Calculated properties

With LAK on r2SCAN geometries, we obtain for an O atom (bonded to 1 Ga and 2 Zn; 2.95 Å from the defect) at an O vacancy holding two H (charge +2; as one H on metal and a hydroxyl; the missing O was bonded to 2 In, 1 Ga and 1 Zn; nearest metals In at 2.2 Å, Zn at 2.2 Å, In at 2.3 Å, Ga at 2.3 Å and In at 3.4 Å) in a-In–Ga–Zn–O with cation ratio In:Ga:Zn = 5:1:3 (remark: such values missed their lab check; a learned potential made the glass) a quadrupole coupling C_Q of ¹⁷O of 3.97 MHz.

With HSE06 on r2SCAN geometries, we obtain for an O atom (bonded to 2 In and 1 Ga; 3.30 Å from the defect) at an O vacancy holding two H (charge 0; as two H on metals; the missing O was bonded to 3 Ga; nearest metals Ga at 1.9 Å, Ga at 2.0 Å, Ga at 2.1 Å, Ga at 3.7 Å and Ga at 3.9 Å) in amorphous ternary oxide containing indium and gallium in a mole ratio of 1 to 5 (remark: such values missed their lab check; a learned potential made the glass) a quadrupole coupling C_Q of ¹⁷O of 5.88 MHz.

With r2SCAN, we obtain for an O atom (bonded to 1 Ga and 2 Zn; 2.88 Å from the defect) at interstitial H (charge -1; as H on metal; nearest metals Zn at 1.6 Å, Zn at 1.7 Å, Zn at 3.1 Å, Zn at 3.5 Å and Ga at 3.5 Å) in amorphous ternary oxide containing gallium and zinc in a mole ratio of 1 to 5 (remark: such values missed their lab check; a learned potential made the glass; usually not the lowest form at this charge; includes a lasting rearrangement of the glass) a quadrupole coupling C_Q of ¹⁷O of 5.54 MHz and a field-gradient asymmetry η of 0.87.

Calculations on an O atom (bonded to 4 In; 2.75 Å from the defect) at an O vacancy (charge +2; the missing O was bonded to 2 In and 2 Zn; nearest metals Zn at 2.3 Å, Zn at 2.4 Å, In at 2.5 Å, In at 2.6 Å and Zn at 2.9 Å) in amorphous ternary oxide containing indium and zinc in a mole ratio of 1 to 3 with LAK on r2SCAN geometries (remark: such values missed their lab check; a learned potential made the glass) yield a quadrupole coupling C_Q of ¹⁷O of 2.26 MHz.

Calculations on an O atom (bonded to 2 In and 2 Zn; 2.71 Å from the defect) at an O vacancy holding two H (charge 0; as two H on metals; the missing O was bonded to 4 In; nearest metals In at 1.9 Å, In at 2.1 Å, In at 2.4 Å, In at 2.6 Å and In at 3.4 Å) in amorphous In-Zn oxide (In:Zn = 2:1) with r2SCAN (remark: such values missed their lab check; a learned potential made the glass; the sign means little, as η is near 1) yield a quadrupole coupling C_Q of ¹⁷O of 3.20 MHz and a field-gradient asymmetry η of 0.94.

With HSE06 on r2SCAN geometries, we obtain for an O atom (bonded to 3 In and 1 Zn at 2.05 to 2.24 Å) in amorphous ternary oxide containing indium and zinc in a mole ratio of 1 to 2 (defect-free, quenched sample 5) (remark: such values missed their lab check; a learned potential made the glass) a quadrupole coupling C_Q of ¹⁷O of 1.25 MHz.

With HSE06 on r2SCAN geometries, we obtain for an O atom (bonded to 4 In at 2.14 to 2.32 Å) in a-In–Ga–Zn–O with cation ratio In:Ga:Zn = 10:1:1 (defect-free, quenched sample 6) (remark: such values missed their lab check; a learned potential made the glass) a quadrupole coupling C_Q of ¹⁷O of -2.92 MHz.

With HSE06 on r2SCAN geometries, we obtain for an O atom (bonded to 3 In at 1.99 to 2.13 Å) in a-In–Ga–Zn–O with cation ratio In:Ga:Zn = 3:1:1 (defect-free, quenched sample 6) (remark: such values missed their lab check; a learned potential made the glass; the sign means little, as η is near 1) a quadrupole coupling C_Q of ¹⁷O of 4.93 MHz.